BEEF-vdW predicts that Al4NP2As [Pmm2] has a calculated largest eigenvalue gap in the neighborhood of the Fermi level of 0.909 eV and a calculated HOMO-LUMO gap of 0.909 eV.

optB88-vdW gives La3IrPt2 [#12] a D(E) averaged from about 0.4 eV below to about 0.4 eV above E_F of 0.616 states/eV per atom.